Within r²SCAN, monoclinic CuO<sub>8</sub>P<sub>2</sub>Ra<sub>2</sub> (space group C2/m, No. 12) is found to have a CBM effective mass of 18.00 m_e. Within r²SCAN+rVV10, trigonal Br<sub>6</sub>CsHoPb (space group P312, No. 149) is found to have a CBM effective mass of 1.60 m_e. BaMn(PO4)ClF (space group P21/c) was studied in r²SCAN+U, where its CBM effective mass equals 0.73 m_e. monoclinic FeNaNbSe<sub>3</sub> (space group P2<sub>1</sub>/m, No. 11) was studied in r²SCAN, where its CBM effective mass equals 0.70 m_e. tetragonal ordered AgI<sub>0.75</sub>Br<sub>0.25</sub> (space group I-42m, No. 121) was studied in r²SCAN+rVV10, where its CBM effective mass equals 0.22 m_e. tetragonal CuF<sub>2</sub>O<sub>2</sub>Sr<sub>2</sub> (space group I4/mmm, No. 139) was studied in r²SCAN, where its CBM effective mass equals 1.10 m_e. Within r²SCAN+rVV10, orthorhombic CuFrNpSe<sub>3</sub> (space group Cmcm, No. 63) is found to have a CBM effective mass of 4.00 m_e. Within r²SCAN+rVV10, monoclinic Ca<sub>2</sub>PbSe<sub>4</sub>Sr (space group P2/m, No. 10) is found to have a CBM effective mass of 0.41 m_e. Within r²SCAN+rVV10, monoclinic CsP<sub>2</sub>S<sub>8</sub>Ti (space group Cc, No. 9) is found to have a CBM effective mass of 49.00 m_e. KTlPdBr6 (space group C2) was studied in r²SCAN+rVV10, where its CBM effective mass equals 0.76 m_e. tetragonal GaH<sub>8</sub>N<sub>4</sub>Rb (space group P4/n, No. 85) was studied in r²SCAN+rVV10, where its CBM effective mass equals 0.41 m_e. monoclinic MgO<sub>5</sub>SiSn (space group C2/c, No. 15) was studied in r²SCAN, where its CBM effective mass equals 0.39 m_e. triclinic C<sub>11</sub>H<sub>10</sub>N<sub>2</sub> (space group P-1, No. 2) was studied in r²SCAN+rVV10, where its CBM effective mass equals 4.90 m_e. Tm2S3 (space group R-3c) was studied in r²SCAN, where its CBM effective mass equals 1.00 m_e. Ba5TeSe4 (space group Immm) was studied in r²SCAN+rVV10, where its CBM effective mass equals 0.43 m_e. FrKI2 (space group R-3m) was studied in r²SCAN+rVV10, where its CBM effective mass equals 0.34 m_e. BaSn3S4 (space group Cmcm) was studied in r²SCAN+rVV10, where its CBM effective mass equals 0.30 m_e. monoclinic Ag<sub>3</sub>CrO<sub>8</sub>P<sub>2</sub> (space group C2/m, No. 12) was studied in r²SCAN+U, where its CBM effective mass equals 0.63 m_e. monoclinic Ba<sub>2</sub>O<sub>6</sub>RhRu (space group C2/m, No. 12) was studied in r²SCAN, where its CBM effective mass equals 7.90 m_e. hexagonal As<sub>2</sub>Ca<sub>3</sub>P (space group P-62m, No. 189) was studied in r²SCAN+rVV10, where its CBM effective mass equals 0.19 m_e. NaSrAsO4 (space group Pnma) was studied in r²SCAN, where its CBM effective mass equals 0.49 m_e. Within r²SCAN, rhombohedral H<sub>6</sub>Ir<sub>2</sub>MgTh (space group R-3m, No. 166) is found to have a CBM effective mass of 0.71 m_e. orthorhombic CsGdMgS<sub>3</sub> (space group Cmcm, No. 63) was studied in r²SCAN+rVV10, where its CBM effective mass equals 9.40 m_e. hexagonal O<sub>9</sub>Si<sub>3</sub>SrZr (space group P-6c2, No. 188) was studied in r²SCAN, where its CBM effective mass equals 0.97 m_e. Within r²SCAN, triclinic SrCaBiCmO<sub>6</sub> (space group P-1, No. 2) is found to have a CBM effective mass of 0.60 m_e. Within r²SCAN, monoclinic HoN<sub>6</sub>Tm<sub>5</sub> (space group C2/m, No. 12) is found to have a CBM effective mass of 0.20 m_e. Within r²SCAN+U, h-ErMnO<sub>3</sub> is found to have a CBM effective mass of 1.00 m_e. trigonal Eu<sub>2</sub>H<sub>3</sub>I (space group P-3m1, No. 164) was studied in r²SCAN, where its CBM effective mass equals 0.62 m_e. monoclinic AcBi<sub>2</sub>Rb<sub>3</sub>S<sub>6</sub> (space group C2/m, No. 12) was studied in r²SCAN+rVV10, where its CBM effective mass equals 0.92 m_e. Within r²SCAN, rhombohedral N<sub>2</sub>SrZr (space group R-3m, No. 166) is found to have a CBM effective mass of 0.30 m_e. Within r²SCAN+U, monoclinic ClO<sub>4</sub>PV (space group C2/c, No. 15) is found to have a CBM effective mass of 3.30 m_e. Within r²SCAN, triclinic LiO<sub>5</sub>PTi is found to have a CBM effective mass of 6.40 m_e.